Computed values

1. NaZrVO5 [C2/c]: r2SCAN meta-GGA nearest-neighbour V–O distance 1.71 Å, nearest-neighbour Zr–O distance 2.01 Å, nearest-neighbour Na–O distance 2.26 Å
2. tetragonal Cr<sub>3</sub>V<sub>2</sub> [I4/mmm]: r2SCAN meta-GGA NN Cr–Cr separation 2.52 Å, nearest-neighbour V–Cr distance 2.53 Å
3. HfCrRh14 [P4/mmm]: r2SCAN meta-GGA NN Rh–Rh separation 2.67 Å, nearest-neighbour Cr–Rh distance 2.70 Å, nearest-neighbour Hf–Rh distance 2.70 Å
4. rhombohedral RuTi<sub>3</sub>S<sub>6</sub> [R-3]: r2SCAN meta-GGA nearest-neighbour Ru–S distance 2.39 Å, nearest-neighbour Ti–S distance 2.42 Å
5. tetragonal VFeMgO<sub>4</sub> [P4<sub>1</sub>]: r2SCAN+U nearest-neighbour Mg–O distance 1.96 Å, nearest-neighbour V–O distance 1.99 Å, nearest-neighbour Fe–O distance 2.00 Å
6. cubic SrPo [Fm-3m]: r2SCAN+rVV10 nearest-neighbour Sr–Po distance 3.41 Å
7. orthorhombic GeNb<sub>3</sub>Te<sub>6</sub> [Pnma]: r2SCAN+rVV10 nearest-neighbour Ge–Nb distance 2.75 Å, nearest-neighbour Nb–Te distance 2.76 Å, nearest-neighbour Ge–Te distance 2.77 Å
8. orthorhombic Zn<sub>2</sub>AgMgSr [Imm2]: r2SCAN meta-GGA nearest-neighbour Ag–Zn distance 2.67 Å, NN Zn–Zn separation 2.67 Å, nearest-neighbour Mg–Zn distance 2.73 Å, nearest-neighbour Sr–Ag distance 3.32 Å